sodium indate (NaInO2) [R-3m], +2% uniaxial strain parallel to [11-20] | PBE0@PBE | calculated band gap: 4.1 eV [measured: unstrained NaInO2 (R-3m): band gap 3.9 eV (powder)]
MoAg [Cmmm], +2.25% shear strain between [010] and [100] | DFT (r2SCAN) | density of states within about 0.2 eV of the Fermi level: 0.648 states/eV per atom | mean Fermi velocity: 5.773 10⁵ m/s | energy relative to the unstrained cell: 3.239 meV/atom | shear stress: 2.864 GPa
Ni3CdGe4Se8 [Pm] | DFT (PBE) | energy of formation: -0.1 eV per atom
YLaCl6 [P-6] | DFT (PBEsol) | calculated band gap: 4.0 eV
TiSn2S4Se2 [P-3m1] | PBE+D3(BJ) | calculated smallest direct gap: 0.265 eV
Mn3Al [I4/mmm] | DFT (PBEsol) | density of states within about 0.2 eV of the Fermi level: 0.967 states/eV per atom | mean Fermi velocity: 2.590 10⁵ m/s | spin polarisation near the Fermi level: -47.51 % | largest spin moment on one atom: 2.389 μB
Pd2Ni2SiGe3 [Pm], +3% uniaxial strain along [100] | DFT (r2SCAN) | density of states within about 0.2 eV of the Fermi level: 0.349 states/eV per atom | uniaxial stress, positive in tension: 3.075 GPa
SiGe [P3m1] | DFT (LDA) | calculated band gap: 0.2 eV [measured: Si0.5Ge0.5 (alloy, amorphous): optical gap 1.43 eV (film, hydrogenated a-Si,Ge:H, about 50 at.% Ge, magnetron sputtered, Tauc plot)]
YScTa2O8 [P2] | SevenNet-l3i5 (machine-learned potential) | shear modulus (Hill average): 54.51 GPa | Young's modulus (Hill average): 145.2 GPa | Poisson's ratio (Hill average): 0.332 | longitudinal speed of sound in a polycrystal: 5.619 km/s | transverse speed of sound in a polycrystal: 2.820 km/s | elastic Debye temperature: 404.7 K
CoNi3Sn4 [R3] | BLYP | volume: 18 Å³ per atom
InSc2GaN4 [I-4m2], +1.5% shear strain between [100] and [001] | DFT (PBE) | mean electron mass: 0.27 electron masses
Tl4TiCrO6 [C2/c] | DFT (r2SCAN) | largest spin moment on one atom: 2.900 μB
Ge3SSeTe [P3m1] | GLLB-SC | mean electron mass: 0.29 electron masses
InAlS3 [R32] | DFT (PBEsol) | mean electron mass: 0.14 electron masses
Ga3AlN4 [Cm] | DFT (PBEsol) | hole mass (harmonic mean over directions): 0.495 m_e
Ga2SeS, 2D form | DFT (LDA) | mean in-plane Young's modulus of the sheet: 81.25 N/m
InB2AlN4 [P3m1] | DFT (PBE) | density: 4.836 g/cm³ | mean distance to the nearest neighbour: 1.694 Å | lattice constant a: 2.952 Å | lattice constant c: 9.984 Å | mean distance from the B site to its 4 nearest neighbours: 1.720 Å
W2Se3S [Cm], +0.8% biaxial strain in the (001) plane | GFN1-xTB (tight binding) | energy relative to the unstrained cell: 1.523 meV/atom | mean in-plane stress, positive in tension: 1.645 GPa
RbAgO [I4/mmm], -1% equibiaxial strain in (001) | revPBE+D3(BJ) | calculated band gap: 1.6 eV
Nb2Zr2TiN5 [R-3m] | rev-vdW-DF2 (remark: doubtful: the k-mesh, or the interpolation on it, may be too coarse) | density of states within about 0.2 eV of the Fermi level: 0.360 states/eV per atom
BaLaFe2O6 [Fm-3m] | WC | calculated band gap: 0.0 eV
Y2InGaO6 [P-6m2] | DFT (PBE) | lattice constant a: 3.628 Å | lattice constant c: 11.97 Å | density: 5.576 g/cm³ | mean distance to the nearest neighbour: 2.084 Å
HfZrN2 [P4/nmm], +1% equibiaxial strain in (001) | DFT (PBE) | volume: 12 Å³ per atom
Al3As2Sb [I-4m2], +2% biaxial strain in (001), no Poisson relaxation | DFT (LDA) | calculated band gap: 1.2 eV
Ga3N2As [I-4m2], -1.5% equibiaxial strain in (100) | AM05 | density of states within about 0.2 eV of the Fermi level: 0.076 states/eV per atom | energy relative to the unstrained cell: 4.492 meV/atom | mean in-plane stress, positive in tension: -3.486 GPa
CoNi4Si10 [Immm] | DFT (PBEsol) (remark: without LO-TO splitting) | top optical phonon: 418 cm⁻¹
ZrW2 [Fd-3m], +0.75% equibiaxial strain in (001) | EAM (force field) | energy relative to the unstrained cell: 2.325 meV/atom | mean in-plane stress, positive in tension: 2.654 GPa
In8O8STe3 [P4/mmm] | DFT (PBEsol) (remark: without LO-TO splitting) | top optical phonon: 579 cm⁻¹
GeSi3 [Cm], -0.5% uniaxial strain parallel to [100] | DFT (PBEsol) | longest distance from Si to its first shell of neighbours: 2.409 Å | mean transverse strain: 0.106 %
W4S3Te5 [Pm], -1% uniaxial strain parallel to [010] | r²SCAN+D3(BJ) | volume: 24 Å³ per atom
SnSSe [P-3m1], +0.5% equibiaxial strain in (0001) | PBE+D3(BJ) | lattice constant a: 3.773 Å | lattice constant c: 11.75 Å | density: 5.266 g/cm³ | mean distance to the nearest neighbour: 2.647 Å | shortest distance from S to its first shell of neighbours: 2.616 Å | longest distance from S to its first shell of neighbours: 2.616 Å [measured: unstrained SnSSe (CdI2 type (C6), P-3m1): a = 3.716 Å]
wurtzite GaN [P63mc], +2% uniaxial strain along [0001], other dimensions held | GW (G₀W₀@PBE) | calculated smallest direct gap: 2.866 eV [measured: unstrained GaN (wurtzite, P63mc): band gap 3.4 eV (at Γ)]